With r2SCAN, we obtain for AlPbIO6 (space group P312, trigonal) an energy separation ΔE to the next valence band of 1.25 eV. Calculations on the Mössbauer signal from 193Ir nuclei in Zn4Ir4La3 (space group Immm, orthorhombic) with r2SCAN yield an average isomer shift relative to Ir metal of 1.52 mm/s. Calculations on EuSO4Cl (space group P2_1/c, monoclinic) with r2SCAN yield a worst-axis ρ0λ of 393 ×10⁻¹⁶ Ω m² and a current spin polarization of 100 %. Calculations on Ir5Ta4 (space group I4/mmm, tetragonal) with r2SCAN yield a lightness in the CIE L*a*b* color space of 79, a CIELAB a* of -1, a CIELAB yellow-blue coordinate b* of 0.00 and a C* of 1. Calculations on Li4Sc3PuSe8 (space group R-3m) with r2SCAN yield an EFG Vzz (Sc) of -0.49 ×10²¹ V/m², an asymmetry parameter of the electric field gradient at Sc of 0.89, a modulus of the scandium nuclear quadrupole coupling e²Qq/h of 2.60 MHz and a Sc NQR frequency ν_NQR (highest line) of 0.511 MHz. Calculations on Y3Sr2Te6 (space group C2/m, monoclinic) with r2SCAN+rVV10 yield a formation energy from the elements of -1.80 eV/atom. With r2SCAN, we obtain for MgMoRh2 (space group P4/mmm) a lightness in the CIE L*a*b* color space of 83, a CIELAB a* of -3, a CIELAB yellow-blue coordinate b* of 2 and a C* of 3. Calculations on AlZnMg14 (space group Amm2, orthorhombic) with r2SCAN yield an optical dielectric constant (real part, 633 nm) of -34 and an Im(ε) at 633 nm of 11.